| Formula | Case | Theory | Remark | Result |
|---|---|---|---|---|
| aqueous-phase scission of the yttrium–oxygen bond in YF₂(H₂O)-OY(OH)₂(H₂O) (a molecular model for Y₂O₃) by HF | 1 M etchant, 3 more waters treated explicitly, bond from the metal to the incoming group forms first | r2SCAN-D4/SMD//B3LYP-D4 | this method missed its lab check; includes the metal's uptake of water; the metal may hold too few waters; forms with a further bridge, which can be much lower, were left out | reactant-complex free energy at 25 °C, referenced to the free reactants -108.4 kJ mol⁻¹; ΔG_TS1 relative to the sum of the isolated reactants (Y–F bond making, T = 25 °C) -88.1 kJ mol⁻¹; relative free energy ΔG of IM1 at 25 °C (bond still intact, new ligand other than water at the metal centre, separated reactants taken as zero) -119.9 kJ mol⁻¹; relative Gibbs energy ΔG of INT2 (bond uncleaved, incoming non-water group bound to the metal, 25 °C, separated reactants as zero) -83.1 kJ mol⁻¹; ΔG(TS3, Y–O cleavage) vs. separated reactants at 25 °C -80.6 kJ mol⁻¹; ΔGPC relative to isolated reactants (T = 25 °C) -93.3 kJ mol⁻¹ |
| water-induced splitting of the Si–N linkage of Si(NH₂)₂F-NHSiH₃ (a molecular model of silicon nitride) in aqueous media | associative mechanism, in pure water, 6 extra water molecules treated explicitly | r2SCAN-D4/SMD//B3LYP-D4 | this method missed its lab check | reactant-complex free energy at 25 °C, referenced to the free reactants 11.1 kJ mol⁻¹; ΔG_TS1 relative to the sum of the isolated reactants (Si–O bond making, T = 25 °C) 36.7 kJ mol⁻¹; free energy of intermediate 1 (adduct) at 25 °C with respect to the separated reactants 23.8 kJ mol⁻¹; ΔG of the second intermediate vs. separated reactants (adduct, 25 °C) 37.6 kJ mol⁻¹; free energy of adduct intermediate IM3 with respect to the isolated reactants at 25 °C -37.8 kJ mol⁻¹; G_rel of the 4th TS (H transfer, 25 °C, zero at separated reactants) 7.2 kJ mol⁻¹ |
| aqueous-phase Si–O bond scission in the SiO₂ cluster model Si(OSiH₃)(OH)₂-OSiH₃ by HF in the presence of acetic acid | 3 more waters included explicitly, 1 mol dm⁻³ etchant with its components already associated, proceeds associatively | LC-ωPBE-D3(BJ)/SMD//B3LYP-D4 | this method missed its lab check | reactant-complex free energy at 25 °C, referenced to the free reactants 17.4 kJ mol⁻¹; ΔG_TS1 relative to the sum of the isolated reactants (Si–F bond making, T = 25 °C) 58.1 kJ mol⁻¹; free energy of intermediate 1 (adduct) at 25 °C with respect to the separated reactants 39.4 kJ mol⁻¹; ΔG of the second intermediate vs. separated reactants (adduct, 25 °C) 38.5 kJ mol⁻¹; ΔGPC relative to isolated reactants (T = 25 °C) 18.7 kJ mol⁻¹ |
| aqueous-phase scission of the silicon–oxygen bond in Si(OSiH₃)F₂-OSiH₃ (a molecular model for SiO₂) by HF | 1 further explicit water, etchant at 1 mol/L, associative path | PBE0-D3(BJ)/SMD//B3LYP-D4 | this method missed its lab check | reactant-complex free energy at 25 °C, referenced to the free reactants 26.0 kJ mol⁻¹; free energy of intermediate 1 (adduct) at 25 °C with respect to the separated reactants 53.0 kJ mol⁻¹; Gibbs free energy of the second transition state (H transfer) relative to the separated reactants at 25 °C 54.7 kJ mol⁻¹; ΔG of the second intermediate vs. separated reactants (adduct, 25 °C) 37.0 kJ mol⁻¹; ΔG(TS3, Si–O cleavage) vs. separated reactants at 25 °C 43.1 kJ mol⁻¹; ΔGPC relative to isolated reactants (T = 25 °C) 35.1 kJ mol⁻¹ |
| breaking of the germanium-germanium bond in Ge(GeH₃)F₂-GeH₃ (a molecular model of germanium) by the HF₂⁻ ion in water | microsolvated by 3 extra waters, 1 mol/L etchant, associative route | ωB97M-V/C-PCM//B3LYP-D4 | this method missed its lab check | reactant-complex free energy at 25 °C, referenced to the free reactants 18.3 kJ mol⁻¹; free energy of intermediate 1 (adduct) at 25 °C with respect to the separated reactants 13.0 kJ mol⁻¹; free energy of intermediate 2, with the bond cleaved and a new group on the centre, relative to the isolated reactants at 25 °C 118.9 kJ mol⁻¹; Gibbs free energy of TS3 (2 H transfers) relative to the separated reactants at 25 °C 118.9 kJ mol⁻¹; ΔGPC relative to isolated reactants (T = 25 °C) -14.5 kJ mol⁻¹ |
| In–O bond cleavage in the In silicate cluster model [In(OH)₃-OSi(OH)₃]⁻ by HF₂⁻ in aqueous solution | 1 M etchant, 3 more waters treated explicitly, bond from the metal to the incoming group forms first | ωB97M-V/SMD//B3LYP-D4 | this method missed its lab check; continuum solvation is poor at so high a charge; includes the metal's uptake of water; the metal may hold too few waters; forms with a further bridge, which can be much lower, were left out | reactant-complex free energy at 25 °C, referenced to the free reactants -2.2 kJ mol⁻¹; ΔG_TS1 relative to the sum of the isolated reactants (In–F bond making, T = 25 °C) 8.1 kJ mol⁻¹; relative free energy ΔG of IM1 at 25 °C (bond still intact, new ligand other than water at the metal centre, separated reactants taken as zero) -18.7 kJ mol⁻¹; G_rel(TS2) at 25 °C (In–F bond making, isolated reactants = 0) -16.2 kJ mol⁻¹; relative Gibbs energy ΔG of INT2 (bond uncleaved, incoming non-water group bound to the metal, 25 °C, separated reactants as zero) -28.6 kJ mol⁻¹; Gibbs free energy of TS3 (2 H transfers) relative to the separated reactants at 25 °C -4.3 kJ mol⁻¹ |
| breaking of the Ge-H bond by aqueous HF₂⁻ in germanium modeled as the cluster Ge(GeH₃)F₂-H | microsolvated by 3 extra waters, 1 mol/L etchant, associative route | ωB97M-V/C-PCM//B3LYP-D4 | this method missed its lab check | reactant-complex free energy at 25 °C, referenced to the free reactants 15.0 kJ mol⁻¹; free energy of intermediate 1 (adduct) at 25 °C with respect to the separated reactants 8.6 kJ mol⁻¹; ΔG of the second intermediate vs. separated reactants (adduct, 25 °C) 62.7 kJ mol⁻¹; Gibbs energy of the third transition state relative to the separated reactants (Ge-H breaks and H transfer, 25 °C) 100.3 kJ/mol; ΔGPC relative to isolated reactants (T = 25 °C) -38.2 kJ mol⁻¹ |
| the aqueous oxidation of the Si-Si bond of Si(SiH3)F2-SiH3 (a cluster model of silicon) by H2SO5 | 3 further explicit waters, etchant at 1 mol/L, its parts already together, multistep oxidation | r2SCAN-D4/SMD//B3LYP-D4 | this method missed its lab check; a structure keeps a stray imaginary mode | reactant-complex free energy at 25 °C, referenced to the free reactants 26.1 kJ mol⁻¹ |
| the aqueous cleavage of the Nb-N bond of NbO(OH)2-NHNbO(OH)2 (a cluster model of the oxidised surface of a nitride of Nb) by F⁻ | 3 further explicit waters, etchant at 1 mol/L, a path on which the metal first binds the new group | r2SCAN-D4/SMD//B3LYP-D4 | this method missed its lab check; includes the metal's uptake of water; the metal may hold too few waters; forms with a further bridge, which can be much lower, were left out | reactant-complex free energy at 25 °C, referenced to the free reactants -59.5 kJ mol⁻¹; ΔG_TS1 relative to the sum of the isolated reactants (Nb–F bond making, T = 25 °C) -52.4 kJ mol⁻¹; relative free energy of the pre-cleavage intermediate carrying a new non-aqua ligand on the metal (25 °C, sum of isolated reactants set to zero) -100.4 kJ mol⁻¹; ΔGPC relative to isolated reactants (T = 25 °C) -137.2 kJ mol⁻¹ |
| the aqueous cleavage of the Si-O bond of Si(OSiH3)(OH)F-OSiH3 (a cluster model of SiO2) by HF with H3O⁺ | 3 further explicit waters, etchant at 1 mol/L, its parts already together, associative path | DLPNO-CCSD(T)/CBS//B3LYP-D4 plus ωB97M-V/SMD solvation | this method missed its lab check | reactant-complex free energy at 25 °C, referenced to the free reactants 32.2 kJ mol⁻¹; G(TS1) − G(separated reactants) for Si–F bond formation with H transfer at 25 °C 62.4 kJ mol⁻¹; free energy of intermediate 1 (adduct) at 25 °C with respect to the separated reactants 44.4 kJ mol⁻¹; Gibbs free energy of the second transition state (H transfer) relative to the separated reactants at 25 °C 47.8 kJ mol⁻¹; ΔG of the second intermediate vs. separated reactants (adduct, 25 °C) 34.0 kJ mol⁻¹; ΔG(TS3, Si–O cleavage) vs. separated reactants at 25 °C 41.2 kJ mol⁻¹ |
| Si-Si bond cleavage in Si(SiH₃)₂(OH)-SiH₃ (a cluster model of silicon) by F⁻ in aqueous solution | microsolvated by 6 extra waters, 1 mol/L etchant, associative route | ωB97M-V/SMD//B3LYP-D4 | this method missed its lab check | reactant-complex free energy at 25 °C, referenced to the free reactants 14.2 kJ mol⁻¹; ΔG_TS1 relative to the sum of the isolated reactants (Si–F bond making, T = 25 °C) 44.3 kJ mol⁻¹; free energy of intermediate 1 (adduct) at 25 °C with respect to the separated reactants 27.8 kJ mol⁻¹; free energy of intermediate 2, with the bond cleaved and a new group on the centre, relative to the isolated reactants at 25 °C 51.7 kJ mol⁻¹; ΔGPC relative to isolated reactants (T = 25 °C) -70.7 kJ mol⁻¹ |
| the aqueous cleavage of the Si-Si bond of Si(OH)2F-SiH3 (a cluster model of silicon) by HF2⁻ | 3 further explicit waters, etchant at 1 mol/L, associative path | DLPNO-CCSD(T)/CBS//B3LYP-D4 plus ωB97M-V/SMD solvation | this method missed its lab check | reactant-complex free energy at 25 °C, referenced to the free reactants 13.0 kJ mol⁻¹; ΔG_TS1 relative to the sum of the isolated reactants (Si–F bond making, T = 25 °C) 29.5 kJ mol⁻¹; free energy of intermediate 1 (adduct) at 25 °C with respect to the separated reactants 13.2 kJ mol⁻¹; Gibbs energy change from the separated reactants to transition state 2 (Si–Si bond scission) at 25 °C 68.8 kJ mol⁻¹; free energy of intermediate 2, with the bond cleaved and a new group on the centre, relative to the isolated reactants at 25 °C 41.6 kJ mol⁻¹; ΔGPC relative to isolated reactants (T = 25 °C) -128.9 kJ mol⁻¹ |
| Si–N bond scission by aqueous HF in the presence of H₃O⁺ for the SiH₃–NHSiH₃ cluster model of H-rich SiN_x or polysilazane | 3 more waters included explicitly, 1 mol dm⁻³ etchant with its components already associated, proceeds associatively | LC-ωPBE-D3(BJ)/SMD//B3LYP-D4 | this method missed its lab check | reactant-complex free energy at 25 °C, referenced to the free reactants 17.8 kJ mol⁻¹; G(TS1) − G(separated reactants) for Si–F bond formation with H transfer at 25 °C 27.9 kJ mol⁻¹; ΔG(separated reactants → intermediate adduct) at 25 °C -26.6 kJ mol⁻¹; G_rel(TS2) at 25 °C (Si–N bond rupture, isolated reactants = 0) -8.0 kJ mol⁻¹; ΔGPC relative to isolated reactants (T = 25 °C) -46.3 kJ mol⁻¹ |
| aqueous Si(SiH₃)₃-H + OH⁻ reaction (Si-H cleavage, Si cluster model) | microsolvated by 3 extra waters, 1 mol/L etchant, associative route | ωB97M-V/SMD//B3LYP-D4 | this method missed its lab check | reactant-complex free energy at 25 °C, referenced to the free reactants 35.0 kJ mol⁻¹; ΔG_TS1 relative to the sum of the isolated reactants (Si–O bond making, T = 25 °C) 50.4 kJ mol⁻¹; ΔG(separated reactants → intermediate adduct) at 25 °C 35.2 kJ mol⁻¹; Gibbs free energy of TS2 (Si–H bond cleavage with H transfer) relative to the separated reactants at 25 °C 76.6 kJ mol⁻¹; ΔGPC relative to isolated reactants (T = 25 °C) -50.7 kJ mol⁻¹ |
| Si–O bond rupture in the Si(NHSiH₃)₂(OH)-OSiH₃ cluster model of silicon oxynitride on acid hydrolysis by H₃O⁺ in aqueous medium | microsolvated by 3 extra waters, 1 mol/L etchant, associative route | PBE0-D3(BJ)/SMD//B3LYP-D4 | this method missed its lab check | reactant-complex free energy at 25 °C, referenced to the free reactants 21.2 kJ mol⁻¹; ΔG_TS1 relative to the sum of the isolated reactants (Si–O bond making, T = 25 °C) 52.5 kJ mol⁻¹; free energy of intermediate 1 (adduct) at 25 °C with respect to the separated reactants 31.9 kJ mol⁻¹; free energy at 25 °C of the second activated complex (3 hydrogen transfers) relative to the sum of the individual reactant free energies 57.0 kJ mol⁻¹; ΔG of the second intermediate vs. separated reactants (adduct, 25 °C) 4.8 kJ mol⁻¹; relative Gibbs energy of the third transition state (Si-O bond formation, 25 °C, separated reactants = 0) 53.4 kJ mol⁻¹ |
| aqueous cleavage of the P-O bond of [PH(O)(OH)-OPH(O)2]⁻ by water | 3 additional explicit water molecules, pure water, direct pathway without an adduct | ωB97M-V/C-PCM//B3LYP-D4 | this method missed its lab check | reactant-complex free energy at 25 °C, referenced to the free reactants 5.4 kJ mol⁻¹; Gibbs energy of the transition state relative to the separated reactants (P-O forms, P-O breaks and H transfer, 25 °C) 98.3 kJ/mol; ΔGPC relative to isolated reactants (T = 25 °C) -21.2 kJ mol⁻¹ |
| oxidation of the Ga–N bond in the GaN cluster model Ga(OH)₂(H₂O)-NH₂ by H₂O₂ in aqueous solution | 1 M etchant, +3 explicit H2O, multi-step oxidation | ωB97M-V/C-PCM//B3LYP-D4 | this method missed its lab check; includes the metal's uptake of water; the metal may hold too few waters | reactant-complex free energy at 25 °C, referenced to the free reactants 5.8 kJ mol⁻¹; Gibbs free energy of the first transition state (Ga-O bond formation and 2 H transfers) relative to the separated reactants at 25 °C 59.5 kJ mol⁻¹; relative free energy of the pre-cleavage intermediate carrying a new non-aqua ligand on the metal (25 °C, sum of isolated reactants set to zero) 8.9 kJ mol⁻¹; ΔGPC relative to isolated reactants (T = 25 °C) -88.2 kJ mol⁻¹ |
| aqueous In(OH)₂(H₂O)-AsH₂ + OH⁻ reaction (In–As cleavage, InAs cluster model) | 3 extra explicit H2O, [etchant] = 1 M, hydrolysis pathway | ωB97M-V/C-PCM//B3LYP-D4 | this method missed its lab check; includes the metal's uptake of water; the metal may hold too few waters | reactant-complex free energy at 25 °C, referenced to the free reactants -60.3 kJ mol⁻¹; Gibbs energy of the intermediate relative to the separated reactants (with the bond broken and no new group other than water on the metal, 25 °C) 37.4 kJ/mol; Gibbs free energy of the second transition state (H transfer) relative to the separated reactants at 25 °C 50.0 kJ mol⁻¹; ΔGPC relative to isolated reactants (T = 25 °C) 0.1 kJ mol⁻¹ |
| the aqueous cleavage of the Si-H bond of SiH(SiH3)2-H (a cluster model of silicon) by HF2⁻ | 3 further explicit waters, etchant at 1 mol/L, associative path | LC-ωPBE-D3(BJ)/SMD//B3LYP-D4 | this method missed its lab check | reactant-complex free energy at 25 °C, referenced to the free reactants 30.4 kJ mol⁻¹; Gibbs free energy of the first transition state (Si-F bond formation and 2 H transfers) relative to the separated reactants at 25 °C 76.4 kJ mol⁻¹; ΔG(separated reactants → intermediate adduct) at 25 °C 72.8 kJ mol⁻¹; Gibbs free energy of TS2 (Si–H bond cleavage with H transfer) relative to the separated reactants at 25 °C 82.9 kJ mol⁻¹; ΔGPC relative to isolated reactants (T = 25 °C) -31.5 kJ mol⁻¹ |
| aqueous Sc(OH)₂(H₂O)-NHSc(OH)₂(H₂O) + HF₂⁻ reaction (Sc–N cleavage, ScN cluster model) | 1 M etchant, 3 more waters treated explicitly, bond from the metal to the incoming group forms first | ωB97M-V/SMD//B3LYP-D4 | this method missed its lab check; includes the metal's uptake of water; the metal may hold too few waters; forms with a further bridge, which can be much lower, were left out | reactant-complex free energy at 25 °C, referenced to the free reactants -75.8 kJ mol⁻¹; ΔG_TS1 relative to the sum of the isolated reactants (Sc–F bond making, T = 25 °C) -55.3 kJ mol⁻¹; relative free energy ΔG of IM1 at 25 °C (bond still intact, new ligand other than water at the metal centre, separated reactants taken as zero) -108.5 kJ mol⁻¹; G_rel(TS2) at 25 °C (Sc–F bond making, isolated reactants = 0) -62.2 kJ mol⁻¹; relative Gibbs energy ΔG of INT2 (bond uncleaved, incoming non-water group bound to the metal, 25 °C, separated reactants as zero) -128.6 kJ mol⁻¹; relative Gibbs energy of TS3 (Sc-N scission and H transfer, 25 °C, separated reactants = 0) -76.8 kJ mol⁻¹ |
| aqueous-phase scission of the silicon–oxygen bond in SiF₃-OSi(OH)₂F (a molecular model for SiO₂) by HF | microsolvated by 3 extra waters, 1 mol/L etchant, associative route | r2SCAN-D4/SMD//B3LYP-D4 | this method missed its lab check | reactant-complex free energy at 25 °C, referenced to the free reactants 9.3 kJ mol⁻¹; G(TS1) − G(separated reactants) for Si–F bond formation with H transfer at 25 °C 15.4 kJ mol⁻¹; free energy of intermediate 1 (adduct) at 25 °C with respect to the separated reactants -12.1 kJ mol⁻¹; ΔG_TS2 (Si-O bond forming + H transfer, T = 25 °C, relative to the free reactants) 4.7 kJ mol⁻¹; ΔG of the second intermediate vs. separated reactants (adduct, 25 °C) -1.7 kJ mol⁻¹; free energy of adduct intermediate IM3 with respect to the isolated reactants at 25 °C -6.9 kJ mol⁻¹ |
| aqueous cleavage of the P-O bond of PO(OH)2-OSi(OH)3 (a cluster model of phosphosilicate glass) by water (helped by H3PO4) | microsolvated by 3 extra waters, 1 mol/L etchant, associative route | LC-ωPBE-D3(BJ)/SMD//B3LYP-D4 | this method missed its lab check | reactant-complex free energy at 25 °C, referenced to the free reactants -4.3 kJ mol⁻¹; Gibbs free energy of the first transition state (P-O bond formation and 2 H transfers) relative to the separated reactants at 25 °C 90.7 kJ mol⁻¹; ΔG(separated reactants → intermediate adduct) at 25 °C 77.7 kJ mol⁻¹; ΔG‡ of TS2 (P–O scission with 2 H transfers, 25 °C) measured from the separated reactants 97.7 kJ mol⁻¹; ΔGPC relative to isolated reactants (T = 25 °C) -8.2 kJ mol⁻¹ |
| Ga–P bond scission in GaCl₂(H₂O)-PH₂, a molecular model of GaP, via acidic hydrolysis with H₃O⁺ in water | 3 extra explicit H2O, [etchant] = 1 M, hydrolysis pathway | ωB97M-V/SMD//B3LYP-D4 | this method missed its lab check; includes the metal's uptake of water; the metal may hold too few waters | reactant-complex free energy at 25 °C, referenced to the free reactants 24.8 kJ mol⁻¹; G(TS1) − G(separated reactants) for H transfer at 25 °C 62.8 kJ mol⁻¹; free energy of the intermediate with respect to the isolated reactants at 25 °C (bond unbroken, no new group on the metal center except water) 14.3 kJ mol⁻¹; G_rel(TS2) at 25 °C (Ga–P bond rupture, isolated reactants = 0) 16.2 kJ mol⁻¹; ΔGPC relative to isolated reactants (T = 25 °C) 7.1 kJ mol⁻¹ |
| aqueous SiHF₂-GeH₃ + HF₂⁻ reaction (Si–Ge cleavage, SiGe cluster model) | microsolvated by 3 extra waters, 1 mol/L etchant, associative route | LC-ωPBE-D3(BJ)/SMD//B3LYP-D4 | this method missed its lab check | reactant-complex free energy at 25 °C, referenced to the free reactants 29.8 kJ mol⁻¹; free energy of intermediate 1 (adduct) at 25 °C with respect to the separated reactants 0.0 kJ mol⁻¹; ΔG_TS2 (Si-F bond forming + H transfer, T = 25 °C, relative to the free reactants) 30.7 kJ mol⁻¹; ΔG of the second intermediate vs. separated reactants (adduct, 25 °C) 27.3 kJ mol⁻¹; ΔG(TS3, Si–Ge cleavage) vs. separated reactants at 25 °C 60.4 kJ mol⁻¹; G(Int3) − G(separated reactants) at 25 °C (Int3: bond cleaved, new group on the centre) 15.8 kJ mol⁻¹ |
| oxidation of the Si-Si bond in the silicon cluster model SiH(SiH₃)₂-SiH₃ by H₂O₂ in aqueous solution | 1 M etchant, +3 explicit H2O, multi-step oxidation | ωB97M-V/C-PCM//B3LYP-D4 | this method missed its lab check | reactant-complex free energy at 25 °C, referenced to the free reactants 31.8 kJ mol⁻¹; ΔG (separated reactants → intermediate, bond uncleaved, T = 25 °C) 113.5 kJ mol⁻¹; relative Gibbs energy of TS2 at 25 °C (forming Si-O, breaking Si-Si and O-O, transferring H, separated reactants = 0) 139.4 kJ mol⁻¹; ΔGPC relative to isolated reactants (T = 25 °C) -448.1 kJ mol⁻¹ |
| aqueous-phase scission of the Si-O linkage by H₃PO₄ in the Si(CH₃)₂(OH)-OSiH₃ cluster representing a low-κ SiCOH dielectric | explicit solvation by 3 extra waters, 1 molar etchant, direct channel, not via an adduct | LC-ωPBE-D3(BJ)/SMD//B3LYP-D4 | this method missed its lab check | reactant-complex free energy at 25 °C, referenced to the free reactants 18.8 kJ mol⁻¹; ΔG‡ relative to separated reactants (Si-O forming, Si-O breaking, 2 H transfers, 25 °C) 95.4 kJ mol⁻¹; ΔGPC relative to isolated reactants (T = 25 °C) 17.6 kJ mol⁻¹ |
| breaking of the Ge-H bond by aqueous NH₂O⁻ in germanium modeled as the cluster GeH(GeH₃)₂-H | explicit solvation by 3 extra waters, 1 molar etchant, direct channel, not via an adduct | LC-ωPBE-D3(BJ)/SMD//B3LYP-D4 | this method missed its lab check | reactant-complex free energy at 25 °C, referenced to the free reactants 18.9 kJ mol⁻¹; ΔG(separated reactants → TS) at 25 °C for Ge–H rupture accompanied by Ge–O formation and 2 H transfers 132.2 kJ mol⁻¹; ΔGPC relative to isolated reactants (T = 25 °C) 35.7 kJ mol⁻¹ |
| rupture of the Si–O bond of Si(OSiH₃)(OH)₂-OSiH₃ (a molecular model of SiO₂) on water attack assisted by 1,2-diaminoethane in aqueous medium | microsolvated by 3 extra waters, 1 mol/L etchant, associative route | ωB97M-V/C-PCM//B3LYP-D4 | this method missed its lab check | reactant-complex free energy at 25 °C, referenced to the free reactants 4.2 kJ mol⁻¹; Gibbs free energy of the first transition state (Si-O bond formation and 2 H transfers) relative to the separated reactants at 25 °C 44.6 kJ mol⁻¹; ΔG(separated reactants → intermediate adduct) at 25 °C 21.5 kJ mol⁻¹; G_rel(TS2) at 25 °C (Si–O bond rupture, isolated reactants = 0) 54.0 kJ mol⁻¹; ΔGPC relative to isolated reactants (T = 25 °C) 9.2 kJ mol⁻¹ |
| OH⁻-induced Si–Si cleavage of SiH(OH)₂-SiH₃ in water (cluster model for Si) | microsolvated by 3 extra waters, 1 mol/L etchant, associative route | PBE0-D3(BJ)/SMD//B3LYP-D4 | this method missed its lab check | reactant-complex free energy at 25 °C, referenced to the free reactants -13.5 kJ mol⁻¹; G(TS1) − G(separated reactants) for Si–O bond formation with H transfer at 25 °C 32.6 kJ mol⁻¹; free energy of intermediate 1 (adduct) at 25 °C with respect to the separated reactants 8.5 kJ mol⁻¹; Gibbs energy change from the separated reactants to transition state 2 (Si–Si bond scission) at 25 °C 15.8 kJ mol⁻¹; free energy of intermediate 2, with the bond cleaved and a new group on the centre, relative to the isolated reactants at 25 °C -24.3 kJ mol⁻¹; ΔG‡ for H transfer via TS3 measured from the separated reactants at 25 °C -18.7 kJ mol⁻¹ |
| the aqueous oxidation of the In-P bond of In(OH)2(H2O)-PH2 (a cluster model of InP) by H2O2 | 3 further explicit waters, etchant at 1 mol/L, multistep oxidation | ωB97M-V/C-PCM//B3LYP-D4 | this method missed its lab check; includes the metal's uptake of water; the metal may hold too few waters | reactant-complex free energy at 25 °C, referenced to the free reactants -30.2 kJ mol⁻¹; Gibbs energy of the first intermediate relative to the separated reactants (with the bond whole and no new group other than water on the metal after the oxidant has split, 25 °C) -301.2 kJ/mol; Gibbs energy of the second intermediate relative to the separated reactants (with the bond whole and no new group other than water on the metal after the oxidant has split, 25 °C) -328.1 kJ/mol; relative Gibbs energy of the third transition state (In-O bond formation, 25 °C, separated reactants = 0) -307.6 kJ mol⁻¹; Gibbs energy of the third intermediate relative to the separated reactants (with the bond whole and a new group other than water on the metal after the oxidant has split, 25 °C) -328.8 kJ/mol; ΔG‡ of TS4 measured from the separated reactants (In–O bond-forming step, 25 °C) -311.1 kJ mol⁻¹ |
| the aqueous cleavage of the Si-O bond of SiF3-OSi(OH)2F (a cluster model of SiO2) by acid hydrolysis with H3O⁺ | 3 further explicit waters, etchant at 1 mol/L, associative path | r2SCAN-D4/SMD//B3LYP-D4 | this method missed its lab check; probably too high, as the hydronium must stay beside the bond | reactant-complex free energy at 25 °C, referenced to the free reactants 26.7 kJ mol⁻¹; G(TS1) − G(separated reactants) for Si–O bond formation with H transfer at 25 °C 48.8 kJ mol⁻¹; free energy of intermediate 1 (adduct) at 25 °C with respect to the separated reactants 36.6 kJ mol⁻¹; free energy at 25 °C of the second activated complex (2 hydrogen transfers) relative to the sum of the individual reactant free energies 47.0 kJ mol⁻¹; ΔG of the second intermediate vs. separated reactants (adduct, 25 °C) 47.2 kJ mol⁻¹; free energy of adduct intermediate IM3 with respect to the isolated reactants at 25 °C 59.7 kJ mol⁻¹ |
| Si–O bond cleavage in Si(OSiH₃)₃-OH (a cluster model of SiO₂) by H₃PO₄ together with H₃O⁺ in aqueous solution | 3 more waters included explicitly, 1 mol dm⁻³ etchant with its components already associated, proceeds associatively | ωB97M-V/C-PCM//B3LYP-D4 | this method missed its lab check | reactant-complex free energy at 25 °C, referenced to the free reactants 21.1 kJ mol⁻¹; G(TS1) − G(separated reactants) for Si–O bond formation with H transfer at 25 °C 65.0 kJ mol⁻¹; ΔG(separated reactants → intermediate adduct) at 25 °C 59.2 kJ mol⁻¹; ΔGPC relative to isolated reactants (T = 25 °C) 16.0 kJ mol⁻¹ |